Simulation summary

[PBEsol] Al4In2As3Sb3 [P1, triclinic], P replacing As (next to 3 Al and 1 In), 1 out of 6: substitution energy E_sub = -0.03 eV
[HSE06] strontium iron nitride Sr3FeN3 [P63/m, hexagonal], Bi replacing Sr, 1 out of 12 (remark: doubtful: it includes the strain energy of another functional's geometry): substitution energy E_sub = 2.34 eV
[LDA] Ca2MgAsSb [Cmc21], Sc substituting for Ca (9-fold site), 1 in 12 (remark: doubtful: it includes the strain energy of another functional's geometry): substitution energy E_sub = 0.97 eV
[r2SCAN] SrPb3S4 [Cmmm], P substituting for S (next to 5 Pb and 1 Sr), 1 in 16: substitution energy E_sub = 2.32 eV